First-principles data

Crystal; Symmetry; System; Method; Remark; Result; lab value
AgBi2F8; C2/m; neutral F vacancy (next to 2 Ag), 33-atom cell; r2SCAN+D3(BJ)-ATM; -; density of states within about 0.4 eV of the Fermi energy 0.165 states/eV per atom; -
CrNi5P; P4/mmm; -; PBEsol+DMFT; -; "largest screened d-shell local moment in the paramagnetic phase 3.266 μ_B; max. d-shell μ_inst 3.584 μ_B"; -
In₂AlAsSb₂; P1; -; HSE12; -; computed VBM–CBM gap 0.98 eV; -
Ba₂CaFeO₆; Fm-3m; (110) surface, 8.7-Å-thick slab; PBEsol; -; net spin moment 0.40 μ_B/atom; -
Ga₅AlAs₂Sb₄; Cm; neutral Sb-on-As antisite (SbAs) (next to 2 Al and 2 Ga), 36-atom supercell, elemental reference states; HSE06; doubtful: it includes the strain energy of another functional's geometry; formation energy E_f 0.43 eV; -
Hf₂GeSiO₈; C2; Zr replacing Hf (ZrHf) (site 1 of 2), 1/4 substitution; r2SCAN; -; "computed largest gap near E_F 4.968 eV; computed electronic gap between occupied and empty levels 4.968 eV"; -
ScVO4; C2/c; In substituting for V, 1 in 4; PBEsol+SOC; -; "net magnetic moment of the simulation cell (spin only) 2 μ_B; maximum atom-resolved spin moment 0.514 μ_B; largest absolute orbital contribution to an atom's magnetic moment 0.001 μ_B"; -
ScAuAg; -; thin (110)-oriented layer, roughly 7 Å in thickness, outermost Ag sites occupied by Pd; HSE06; -; density of states within about 0.2 eV of the Fermi energy 0.456 states/eV per atom; -
In₄PSb₃; R3m; (11-20) surface, 11.2-Å-thick slab; r2SCAN+D3(BJ); doubtful: it includes the strain energy of another functional's geometry; surface energy per unit area 0.54 J/m²; -
RbAgH₂Br₄; I222; -; HSE06; -; formation energy -0.78 eV atom⁻¹; -
Ba₃ScTa₂O₉; P-3m1; neutral Ba-on-Ta antisite (BaTa), 30-atom supercell, elemental reference states; PBEsol; -; formation energy E_f 5.36 eV; -
In₃Ga₂As₂Sb₃; R3m; -; LDA; -; computed electronic gap between occupied and empty levels 0.000 eV; -
MgNbCo2; Fm-3m; (110) surface, 4.2 Å film; r2SCAN; -; "density of states within about 0.2 eV of the Fermi energy 0.895 states/eV per atom; spin polarization near the Fermi level -39.79 %; maximum atom-resolved spin moment 1.151 μ_B"; -
MnIr₂Al₃; P4/mmm; (110) surface, 8.3-Å-thick slab; HSE12; doubtful: it includes the strain energy of another functional's geometry; surface energy per unit area 1.75 J/m²; -
RuIn3; -; (100) film, about 7 Å thick, with Cd for the outermost In; PBEsol; -; "mean nearest-neighbour distance 2.689 Å; thickness excluding van der Waals radii 6.041 Å; distance from a substituted site to the nearest host atom in the film 2.705 Å"; -
NaGeP; P6₃mc; -; PBEsol; -; bulk modulus B_0 43 GPa; -
β-UCdO₄; -; (010) surface, 3.5-Å-thick slab; PBEsol; -; surface energy per unit area 0.36 J/m²; -
BaRuO₄; P2₁/c; -; r2SCAN; -; formation energy -1.81 eV atom⁻¹; -
Ba₂Cu₂BiS₅; C2/m; (010) surface, 6.0-Å-thick slab; PET-MAD-S 1.6 (machine-learned potential); -; surface energy per unit area 0.66 J/m²; -
LiBa3Ru2O9; P-3m1; neutral O vacancy (next to 1 Ru), 30-atom cell; mBEEF; -; density of states within about 0.4 eV of the Fermi energy 0.647 states/eV per atom; -
Au₂Ga₂Sn; P6₃/mmc; (0001) surface, 19.1-Å-thick slab; HISS; doubtful; E_vac − E_F 4.13 eV; -
TiW4; I4/m; -; PBEsol; -; atomic volume 15.6 Å^3/atom; -
WVO₄; Pbcn; (010) surface, 11.0-Å-thick slab; WC; not the ground state; E_vac − E_F 4.89 eV; -
Nb3V; Fm-3m; neutral Nb vacancy (next to 4 Nb and 4 V), 32-atom cell; r2SCAN; -; "mean radial shift ⟨Δr⟩ of the defect's first neighbours (negative if inward) -0.175 Å; maximum host-atom displacement Δr_max 0.319 Å"; -
BaScAuS₃; Cmcm; (110) surface, 7.6-Å-thick slab; HSE06; -; computed VBM–CBM gap 2.68 eV; -
Rh₆CoPt₂; -; thin (100)-oriented layer, ~11 Å thick, indexed on the ordered crystal's axes, outermost Rh replaced by Cu; PBEsol; -; E_vac − E_F 4.83 eV; -
cadmium sulfide; Pmmn; (010) surface, 6.4-Å-thick slab; TASK; -; IP 6.11 eV; CdS (P63mc): ionisation energy 7.21 eV
HgZn₄SeTe₄; Cm; (010) surface, 6.4-Å-thick slab; r2SCAN+rVV10; -; electron affinity χ 3.53 eV; -
Ba₂Ag₆As₅; I4/mmm; (101) surface, 8.9-Å-thick slab; r2SCAN; -; computed VBM–CBM gap 0.00 eV; -
Hf₂TiS₂Se₄; P-3m1; neutral Ti-on-Hf antisite (TiHf), 36-atom supercell, elemental reference states; PET-OMat-S (machine-learned potential); doubtful: it includes the strain energy of another functional's geometry; formation energy E_f 0.61 eV; -
titanium aluminide; R-3m; (0001) surface, 9.1-Å-thick slab; PBEsol; -; surface energy per unit area 0.79 J/m²; -
SnSe5; C2/m; sheet, 2 layers; r2SCAN; -; IP 5.95 eV; -